First-principles data

N12-SX predicts that RbK₂LaBr₆ in #146 (+1% biaxial strain in the (0001) plane) has a computed minimum direct band gap of 5.837 eV. r2SCAN gives SrCaS2 in P4/mmm a computed minimum direct band gap of 2.847 eV. WC predicts that HgMoO₄ in #15 (+1.6% uniaxial strain along [100]) has a computed minimum direct band gap of 2.079 eV. r²SCAN+rVV10 gives WMo₂STe₃Se₂ in #8 (+3% biaxial strain in the (001) plane) a computed minimum direct band gap of 1.116 eV. GW (G0W0 from PBE) gives AgIO₃ in #160 a computed minimum direct band gap of 3.640 eV. Experiment gives AgIO3 (Pca21) a band gap of 3.4 eV (approximate value). mBJ gives zincblende InSb in #216 (+2.4% uniaxial strain along [001]) a computed minimum direct band gap of 0.189 eV. When unstrained InSb (sphalerite, F-43m) is measured, the band gap is 0.18 eV (at Γ). DD-r²SCANH predicts that K₃TeO₄Cl in #215 has a computed minimum direct band gap of 7.418 eV. PBEsol gives RbAlSi in #194 a computed minimum direct band gap of 0.609 eV. HSE06 gives BaSr3Cl4F4 in I4mm a computed minimum direct band gap of 5.637 eV, an elastic constant C11 of 94.37 GPa, an elastic constant C12 of 21.12 GPa, an elastic constant C13 of 24.25 GPa, an elastic constant C33 of 77.38 GPa and an elastic constant C44 of 14.09 GPa. HSE06 gives Mg6CdZnSe8 in P4/mmm (on the lattice of Mg6CdZnS8) a computed minimum direct band gap of 1.019 eV. evGW0@r²SCAN gives InAlPAs in Pmm2 (+0.75% uniaxial strain along [001]) a computed minimum direct band gap of 1.728 eV. HSE06 predicts that ScCu3Al2O6 in P-3m1 has a computed minimum direct band gap of 3.510 eV.